Ti2Hf5C7 in R3m
functional: PET-OMat-S+D3(BJ) (machine-learned potential)
lowest optical phonon at the zone centre (negative if imaginary): 45.39 cm⁻¹

Ge4SF6 in R3
functional: LDA
electron effective mass: 0.81 electron masses

NaCaInF6 in P3
functional: SevenNet-0 (machine-learned potential)
remark: without LO-TO splitting
highest zone-center phonon: 425 cm⁻¹

Al2CS in P-4m2
functional: PBEsol
volume: 15.2 Å³ per atom

Li2GeSe2Te in Imm2, under biaxial strain of +3% in the (001) plane, other dimensions fixed
functional: GLLB-SC
calculated band gap: 1.88 eV

LaNiSb in F-43m
functional: PBEsol
calculated band gap: 0.46 eV

CuSn2 in Fm-3m, on the lattice of PdSn2
functional: LDA
remark: doubtful
density of states within about 0.2 eV of the Fermi level: 0.500 states/eV per atom
mean Fermi velocity: 10.82 10⁵ m/s

ScInN2 in P2/m
functional: TASK
electron effective mass: 0.51 electron masses

GaAl4As4P in I-4m2
functional: GFN1-xTB (tight binding)
shear modulus (Hill average): 30.43 GPa
Young's modulus (Hill average): 78.99 GPa
elastic constant C11: 112.6 GPa
elastic constant C12: 30.70 GPa
elastic constant C13: 52.13 GPa
elastic constant C33: 91.53 GPa

RhPt2Sn in P4/mmm, -1.2% uniaxial strain along [110]
functional: HSE06
density of states within about 0.2 eV of the Fermi level: 0.496 states/eV per atom
mean Fermi velocity: 3.557 10⁵ m/s
energy relative to the unstrained cell: 1.938 meV/atom
uniaxial stress, positive in tension: -3.628 GPa

Ba2AgCu in P4/mmm
functional: MS1
remark: doubtful
mean Fermi velocity: 4.013 10⁵ m/s

Cu3PS4 in P-43m
functional: r2SCAN
lowest optical phonon at the zone centre (negative if imaginary): 75.35 cm⁻¹